Computed values

At the PBEsol level, NbSbI in #156 shows an electronic DOS in a window of about ±0.2 eV centered on the Fermi energy of 0.876 states/eV per atom and an average Fermi velocity of 3.375 10⁵ m/s.

At the PBE level, GaB3As2Sb2 in P3m1 shows an electronic DOS in a window of about ±0.2 eV centered on the Fermi energy of 0.045 states/eV per atom.

At the PBE level, Ti2CN in R-3m (on the lattice of Zr2CN) shows an electronic DOS in a window of about ±0.2 eV centered on the Fermi energy of 0.475 states/eV per atom and an average Fermi velocity of 4.405 10⁵ m/s.

According to PBEsol, Ge$_{2}$SiC in #8 (ε_[001] = +4.5%, uniaxial) has an electronic DOS in a window of about ±0.2 eV centered on the Fermi energy of 0.120 states/eV per atom, an elastic strain energy of 14.33 meV per atom and an axial stress under uniaxial loading (tensile positive) of 6.667 GPa.

At the rev-vdW-DF2 level, Ge$_{2}$Ti$_{2}$Te$_{5}$ in #164 (uniaxial [11$\bar{2}$0] strain of +2%, laterally clamped) shows an electronic DOS in a window of about ±0.2 eV centered on the Fermi energy of 0.764 states/eV per atom, an elastic strain energy of 2.378 meV per atom and an axial stress under uniaxial loading (tensile positive) of 1.523 GPa.

At the r²SCAN level, BaTaO$_{3}$ in #221 ((111) biaxial strain, ε = +1%) shows an electronic DOS in a window of about ±0.2 eV centered on the Fermi energy of 0.237 states/eV per atom, an elastic strain energy of 2.449 meV per atom and a mean biaxial stress (tension positive) of 3.060 GPa.

At the PBEsol level, Mn$_{2}$Ag$_{4}$GaSi in #166 shows an electronic DOS in a window of about ±0.2 eV centered on the Fermi energy of 0.334 states/eV per atom, a spin polarization near the Fermi level of -14.89 % and a highest spin magnetic moment among all atomic sites of 3.868 Bohr magnetons.

At the PBE level, RuFe in #65 shows an electronic DOS in a window of about ±0.2 eV centered on the Fermi energy of 1.298 states/eV per atom, an average Fermi velocity of 3.673 10⁵ m/s, a spin polarization near the Fermi level of 3.93 % and a highest spin magnetic moment among all atomic sites of 2.645 Bohr magnetons.

At the r²SCAN+rVV10 level, MoAg in #123 ((001) biaxial strain, ε = -1.2%) shows an electronic DOS in a window of about ±0.2 eV centered on the Fermi energy of 0.629 states/eV per atom and an average Fermi velocity of 6.240 10⁵ m/s.

At the rSCAN level, SiGe in I-4m2 shows an electronic DOS in a window of about ±0.2 eV centered on the Fermi energy of 0.340 states/eV per atom and an average Fermi velocity of 13.72 10⁵ m/s.

At the PBEsol level, GeSiCSn in #160 (ε_[0001] = -2%, uniaxial) shows an electronic DOS in a window of about ±0.2 eV centered on the Fermi energy of 0.040 states/eV per atom, an elastic strain energy of 4.983 meV per atom and an axial stress under uniaxial loading (tensile positive) of -4.351 GPa.

At the vdW-DF level, TiSn$_{2}$S$_{3}$Se$_{3}$ in #156 ((0001) biaxial strain, ε = -1.6%) shows an electronic DOS in a window of about ±0.2 eV centered on the Fermi energy of 0.086 states/eV per atom, an elastic strain energy of 5.108 meV per atom and a mean biaxial stress (tension positive) of -1.971 GPa.